First-principles data

clean W(110), reaction [S]* + Mo(C6H6)2 → [S]Mo(C6H6)* + C6H6 at a full inhibitor layer of butanethiol (bound by BuSH → C4H9* + S* + ½ H2; 2.7 per nm²), surface cell area 1.48 nm², p = 10 Pa by transition-state theory on rev-vdW-DF2//r2SCAN+rVV10 (remark: not checked against measurements; an unconfirmed saddle; with estimated vibrations) => log10 of the first-order rate constant for reaction of the adsorbed species, in s⁻¹, at 250 °C -8.8
a-SiO₂ (4.1 OH/nm²), reaction O-H* + Hf(MeCp)2Me(OMe) → O-Hf(MeCp)2(OMe)* + CH4 (Hf(MeCp)2Me(OMe) = methoxo(methyl)bis(methylcyclopentadienyl)hafnium) at a full inhibitor layer of (dimethylamino)trimethylsilane (bound by SiMe3(NMe2) + H* → SiC3H9* + C2H7N; 2.8 per nm²), surface cell area 1.45 nm², p = 10 Pa by transition-state theory on optB88-vdW//r2SCAN+rVV10 (remark: not checked against measurements; a structure isn't fully relaxed; from a constrained structure, not a true saddle; one patch of a glass that a learned potential made; the slab has a lower form; with estimated vibrations) => log10 of the first-order rate constant for reaction of the adsorbed species, in s⁻¹, at 250 °C -21.7
bare Mo(110), reaction [C4H7O]* + Mo(PhEt)2 → [C4H7O]Mo(PhEt)* + PhEt (Mo(PhEt)2 = bis(ethylbenzene)molybdenum) at a full inhibitor layer of butanal (bound by butanal → C4H7O* + ½ H2; 5.9 per nm²), less one molecule per cell,, 1.54 nm² cell, gas at 10 Pa by transition-state theory on rev-vdW-DF2//r2SCAN+rVV10 (remark: not checked against measurements; from a constrained structure, not a true saddle; the true top may be higher; with estimated vibrations) => log10 of the first-order rate constant for reaction of the adsorbed species, in s⁻¹, at 250 °C -17.7
a-HfO₂ (6.7 OH/nm²), reaction O-H* + Hf(NMe2)4 → O-Hf(NMe2)3* + HNMe2 (Hf(NMe2)4 = tetrakis(dimethylamido)hafnium) at a full inhibitor layer of methoxytrimethylsilane (bound by SiMe3(OMe) + H* → SiC3H9* + CH4O; 2.5 per nm²), less one molecule per cell,, surface cell area 1.19 nm², p = 10 Pa by transition-state theory on HSE06-D3(BJ)//r2SCAN+rVV10 (remark: not checked against measurements; from a constrained structure, not a true saddle; one patch of a glass that a learned potential made; with estimated vibrations) => log10 of the first-order rate constant for reaction of the adsorbed species, in s⁻¹, at 250 °C 10.2, log10 of the rate constant of the reverse reaction in s⁻¹ at 250 °C 11.5, log10 of the reaction probability at 250 °C 0.0